{"formula": "GeSc2Se2Te2", "case": "atomically thin sheet", "xc": "PBE", "remark": "doubtful: the gap is so narrow that the bands may be crossed or inverted", "calculated minimum vertical band gap [eV]": 0.556}
{"formula": "rhombohedral ScInBi2O6", "sg": "R3, No. 146", "case": "+4.5% [0001]/[11-20] shear strain", "xc": "r2SCAN", "average nearest-neighbor distance [Å]": 2.121, "smallest first-neighbour distance of oxygen [Å]": 2.057, "distance from O to its farthest first-shell neighbor [Å]": 2.626}
{"formula": "trigonal Nb3MoS7Se", "sg": "P3m1, No. 156", "case": "under biaxial strain of +1% in the (0001) plane", "xc": "LDA", "total energy per atom referenced to zero strain [meV/atom]": 2.828, "mean in-plane stress σ∥ (positive = tensile) [GPa]": 2.417}
{"formula": "cubic TiO2", "sg": "Fm-3m, No. 225", "case": "at the lattice parameters of HfO2", "xc": "PBE", "Hill-averaged shear modulus GH [GPa]": 42.50, "polycrystalline Young's modulus (Hill) [GPa]": 115.5, "elastic stiffness coefficient c11 [GPa]": 416.0, "elastic stiffness coefficient c12 [GPa]": -4.39, "elastic stiffness coefficient c44 [GPa]": 0.41, "experiment": "unstrained TiO2 (phase not stated): shear modulus = 111.5 GPa (ceramic, pore-free), Young's modulus = 283 GPa (298 K, isotropic average from single-crystal elastic constants)"}